Computed values

formula, system, method, aluminum-27 nuclear quadrupole coupling eQV_zz/h [MHz], integrated spin magnetization in the atom's Voronoi volume [electrons]
wurtzite aluminum nitride, "zinc-oxygen pair (Zn_Al–O_N), charge +1, spin 1/2, about Cs symmetry, nucleus: Al with 4 N at 1.87 to 1.91 Å, 1.91 Å from the atom with the most spin", PBEsol on HSE06 geometries, 3.20, 0.003